DFT results

PSYZn (space group R-3m); LDA; calculated lowest direct band-gap energy E$_{dir}$: 1.056 eV
Ca$_{4}$MgSe$_{5}$ (space group R-3m); HSE06; calculated lowest direct band-gap energy E$_{dir}$: 3.768 eV
stannite-type Cu$_{2}$SiTe$_{4}$Zn, -1.5% equibiaxial strain in (110); evGW0@r²SCAN; calculated lowest direct band-gap energy E$_{dir}$: 0.879 eV [lab value: unstrained Cu2SiTe4Zn (tetragonal, I-42m): band gap 1.47 eV]
Cs$_{2}$H$_{2}$SSe (space group P-1); revPBE0; calculated lowest direct band-gap energy E$_{dir}$: 4.823 eV; median optical transition energy: 9.918 eV